First-principles data

crystal  space group  case  functional  smallest-magnitude principal component of the carbon-13 HFC tensor [MHz]  intermediate-magnitude principal value of the ¹³C hyperfine tensor [MHz]  largest-magnitude principal component of the carbon-13 HFC tensor [MHz]  core contribution to A_iso(¹³C) [MHz]
C  Fd-3m  substitutional S dopant next to a substitutional Ge dopant (SC–GeC), charge -1, spin 1/2, about Cs symmetry, nucleus: C with 4 C at 1.51 to 1.59 Å, 4.17 Å from the atom with the most spin, mean of 2 alike  HSE06 hybrid DFT  22.3  23.1  23.9  1.04